DFT results

RuPtBe2 (Fm-3m) was studied in the Boltzmann equation for a metal (r2SCAN, scaled by Ziman's formula, with PBEsol's spin-orbit correction), where its r2SCAN Ziman electron-phonon resistivity at 77 K, SOC-corrected where applicable equals 1.23 uOhm cm.
Within the Boltzmann equation for a metal (r2SCAN, scaled by Ziman's formula, with PBEsol's spin-orbit correction), WAlSi (Fdd2) (spin-orbit: if heavy) is found to have a r2SCAN Ziman electron-phonon resistivity at 77 K, SOC-corrected where applicable of 4.43 uOhm cm.
Within the Boltzmann equation for a metal (r2SCAN, scaled by Ziman's formula, with PBEsol's spin-orbit correction), PaSc3Pd12 (No. 123) is found to have a r2SCAN Ziman electron-phonon resistivity at 77 K, SOC-corrected where applicable of 1.86 uOhm cm.
Within the Boltzmann equation for a metal (r2SCAN, scaled by Ziman's formula, with PBEsol's spin-orbit correction), SrLa8Ir4 (C2/m) is found to have a r2SCAN Ziman electron-phonon resistivity at 77 K, SOC-corrected where applicable of 41.67 uOhm cm.
PaNi3 (No. 194) was studied in the Boltzmann equation for a metal (r2SCAN, scaled by Ziman's formula, with PBEsol's spin-orbit correction), where its r2SCAN Ziman electron-phonon resistivity at 77 K, SOC-corrected where applicable equals 3.85 uOhm cm.
Within the Boltzmann equation for a metal (r2SCAN, scaled by Ziman's formula, with PBEsol's spin-orbit correction), CuSb (No. 194) is found to have a r2SCAN Ziman electron-phonon resistivity at 77 K, SOC-corrected where applicable of 3.00 uOhm cm.
V4W3Al (No. 47) was studied in the Boltzmann equation for a metal (r2SCAN, scaled by Ziman's formula, with PBEsol's spin-orbit correction), where its r2SCAN Ziman electron-phonon resistivity at 77 K, SOC-corrected where applicable equals 3.54 uOhm cm.
Within the Boltzmann equation for a metal (r2SCAN, scaled by Ziman's formula, with PBEsol's spin-orbit correction), HfSiS (No. 129) is found to have a r2SCAN Ziman electron-phonon resistivity at 77 K, SOC-corrected where applicable of 1.99 uOhm cm.
Pt7Sb (No. 225) was studied in the Boltzmann equation for a metal (r2SCAN, scaled by Ziman's formula, with PBEsol's spin-orbit correction), where its r2SCAN Ziman electron-phonon resistivity at 77 K, SOC-corrected where applicable equals 15.50 uOhm cm.
Within the Boltzmann equation for a metal (r2SCAN, scaled by Ziman's formula, with PBEsol's spin-orbit correction), Pt2PdSi (C2/m) (spin-orbit: if heavy) is found to have a r2SCAN Ziman electron-phonon resistivity at 77 K, SOC-corrected where applicable of 6.26 uOhm cm.
Within the Boltzmann equation for a metal (r2SCAN, scaled by Ziman's formula, with PBEsol's spin-orbit correction), NiAs-type AuSn is found to have a r2SCAN Ziman electron-phonon resistivity at 77 K, SOC-corrected where applicable of 2.96 uOhm cm.
Within the Boltzmann equation for a metal (r2SCAN, scaled by Ziman's formula, with PBEsol's spin-orbit correction), Ir5Pt4 (No. 139) is found to have a r2SCAN Ziman electron-phonon resistivity at 77 K, SOC-corrected where applicable of 4.03 uOhm cm.
beta-ditantalum nitride was studied in the Boltzmann equation for a metal (r2SCAN, scaled by Ziman's formula, with PBEsol's spin-orbit correction), where its r2SCAN Ziman electron-phonon resistivity at 77 K, SOC-corrected where applicable equals 5.38 uOhm cm.
CaHg2 (P6/mmm) was studied in the Boltzmann equation for a metal (r2SCAN, scaled by Ziman's formula, with PBEsol's spin-orbit correction), where its r2SCAN Ziman electron-phonon resistivity at 77 K, SOC-corrected where applicable equals 6.22 uOhm cm.
PtSn4 (No. 68) was studied in the Boltzmann equation for a metal (r2SCAN, scaled by Ziman's formula, with PBEsol's spin-orbit correction), where its r2SCAN Ziman electron-phonon resistivity at 77 K, SOC-corrected where applicable equals 7.25 uOhm cm.
Within the Boltzmann equation for a metal (r2SCAN, scaled by Ziman's formula, with PBEsol's spin-orbit correction), HfReSi (No. 189) is found to have a r2SCAN Ziman electron-phonon resistivity at 77 K, SOC-corrected where applicable of 7.47 uOhm cm.
Hf2NbC3 (No. 71) (spin-orbit: if heavy) was studied in the Boltzmann equation for a metal (r2SCAN, scaled by Ziman's formula, with PBEsol's spin-orbit correction), where its r2SCAN Ziman electron-phonon resistivity at 77 K, SOC-corrected where applicable equals 2.14 uOhm cm.
Within the Boltzmann equation for a metal (r2SCAN, scaled by Ziman's formula, with PBEsol's spin-orbit correction), HfAu3 (No. 59) is found to have a r2SCAN Ziman electron-phonon resistivity at 77 K, SOC-corrected where applicable of 5.34 uOhm cm.
BaHg2Sn2 (No. 12) was studied in the Boltzmann equation for a metal (r2SCAN, scaled by Ziman's formula, with PBEsol's spin-orbit correction), where its r2SCAN Ziman electron-phonon resistivity at 77 K, SOC-corrected where applicable equals 17.06 uOhm cm.
Within the Boltzmann equation for a metal (r2SCAN, scaled by Ziman's formula, with PBEsol's spin-orbit correction), HfNbC2 (No. 166) is found to have a r2SCAN Ziman electron-phonon resistivity at 77 K, SOC-corrected where applicable of 2.20 uOhm cm.
Within the Boltzmann equation for a metal (r2SCAN, scaled by Ziman's formula, with PBEsol's spin-orbit correction), Sc2SnSb (No. 63) is found to have a r2SCAN Ziman electron-phonon resistivity at 77 K, SOC-corrected where applicable of 6.52 uOhm cm.
Hf4MoN4 (No. 87) was studied in the Boltzmann equation for a metal (r2SCAN, scaled by Ziman's formula, with PBEsol's spin-orbit correction), where its r2SCAN Ziman electron-phonon resistivity at 77 K, SOC-corrected where applicable equals 5.12 uOhm cm.
Within the Boltzmann equation for a metal (r2SCAN, scaled by Ziman's formula, with PBEsol's spin-orbit correction), ε-Fe2N-type tungsten semicarbide is found to have a r2SCAN Ziman electron-phonon resistivity at 77 K, SOC-corrected where applicable of 10.44 uOhm cm.
Ti2Ir6B (No. 225) was studied in the Boltzmann equation for a metal (r2SCAN, scaled by Ziman's formula, with PBEsol's spin-orbit correction), where its r2SCAN Ziman electron-phonon resistivity at 77 K, SOC-corrected where applicable equals 3.09 uOhm cm.
Hf3GaC2 (No. 194) was studied in the Boltzmann equation for a metal (r2SCAN, scaled by Ziman's formula, with PBEsol's spin-orbit correction), where its r2SCAN Ziman electron-phonon resistivity at 77 K, SOC-corrected where applicable equals 4.03 uOhm cm.
Hf2MoSi2 (No. 127) was studied in the Boltzmann equation for a metal (r2SCAN, scaled by Ziman's formula, with PBEsol's spin-orbit correction), where its r2SCAN Ziman electron-phonon resistivity at 77 K, SOC-corrected where applicable equals 7.95 uOhm cm.
HfVSi (No. 129) was studied in the Boltzmann equation for a metal (r2SCAN, scaled by Ziman's formula, with PBEsol's spin-orbit correction), where its r2SCAN Ziman electron-phonon resistivity at 77 K, SOC-corrected where applicable equals 1.54 uOhm cm.
Within the Boltzmann equation for a metal (r2SCAN, scaled by Ziman's formula, with PBEsol's spin-orbit correction), hafnium silicon selenide (HfSiSe) (No. 129) is found to have a r2SCAN Ziman electron-phonon resistivity at 77 K, SOC-corrected where applicable of 2.17 uOhm cm.
Within the Boltzmann equation for a metal (r2SCAN, scaled by Ziman's formula, with PBEsol's spin-orbit correction), Hf2BC (No. 63) is found to have a r2SCAN Ziman electron-phonon resistivity at 77 K, SOC-corrected where applicable of 2.35 uOhm cm.
Within the Boltzmann equation for a metal (r2SCAN, scaled by Ziman's formula, with PBEsol's spin-orbit correction), ScRe2 (No. 227) is found to have a r2SCAN Ziman electron-phonon resistivity at 77 K, SOC-corrected where applicable of 2.53 uOhm cm.
Within the Boltzmann equation for a metal (r2SCAN, scaled by Ziman's formula, with PBEsol's spin-orbit correction), HfWSi (No. 62) is found to have a r2SCAN Ziman electron-phonon resistivity at 77 K, SOC-corrected where applicable of 6.18 uOhm cm.
Within the Boltzmann equation for a metal (r2SCAN, scaled by Ziman's formula, with PBEsol's spin-orbit correction), Ta3Re (No. 225) is found to have a r2SCAN Ziman electron-phonon resistivity at 77 K, SOC-corrected where applicable of 1.33 uOhm cm.